Simulation summary

crystal, space group, method, remark, E_form [eV atom⁻¹]
Ga4HfGeSi2O14, Cm, WC, doubtful: it includes the strain energy of another functional's geometry, -2.2
InGa4AlN6, P3m1, r2SCAN, doubtful: it includes the strain energy of another functional's geometry, -0.6